Calculated properties

Cd3Cu3TeS3Se2 (Cm) by DFT-PBEsol -> average DOS within approximately ±0.4 eV of the Fermi level 0.504 states/eV per atom
In3GaAs3P (P4/mmm), +1.2% biaxial strain in the (001) plane by hybrid DFT (HSE06) -> average DOS within approximately ±0.2 eV of the Fermi level 0.438 states/eV per atom
In5Au2SnSb (Imm2) by DFT (r2SCAN) -> computed bandgap 0.00 eV
Mo2Co2Al (Immm) by hybrid DFT (HSE06) (remark: without LO-TO splitting) -> top zone-centre optical mode 425 cm⁻¹
Fe3N2 (I4/mmm), collinear AFM, moments changing sign from one (110) plane to the next by hybrid DFT (HSE06) -> computed bandgap 0.00 eV
InAl5AsSb5 (P3m1) by OFR2 -> directional harmonic mean hole mass ⟨1/mh*⟩⁻¹ 0.176 m_e
Pd3In2Sn3 (R-3m), at 5 GPa by PBEsol+DMFT -> max. long-lived d moment (PM state) 0.014 Bohr magnetons, highest instantaneous on-site magnetic moment of the d electrons 0.658 Bohr magnetons, quasiparticle mass enhancement factor m*/mb 1.008
PdPtMnTe6 (P312) by HSEsol -> net magnetic moment μ 0.39 μB per atom
Hf3Te2 (I4/mmm), +2.4% (001) biaxial strain, out-of-plane dimension fixed by r2SCAN+D3(BJ) -> average distance from each atom to its closest neighbor 2.966 Å, minimum first-shell distance around Te 2.962 Å, longest Te bond length in the first coordination shell 2.981 Å
InSiTe3 (P-31m), under +3% shear between [11-20] and [1-100] by rev-vdW-DF2 -> computed Eg (direct) 0.514 eV
Mn4VFeGe2N2 (I422) by TASK (remark: doubtful) -> average DOS within approximately ±0.2 eV of the Fermi level 0.664 states/eV per atom, spin polarization near the Fermi level -61.40 %, largest on-site spin moment 3.047 Bohr magnetons
Sc3Sn (Pm-3m) by vdW-DF-C09 -> average DOS within approximately ±0.2 eV of the Fermi level 1.951 states/eV per atom, average Fermi velocity 1.970 10⁵ m/s